Computed values

Compound	Symmetry	Method	Remark	Energy relative to the composition-weighted average of TlBiS2 and KBiS2 in their R-3m forms [meV per atom]
K2TlBi3S6	C2/m, no. 12	PBE0	doubtful: it includes the strain energy of another functional's geometry	-2.500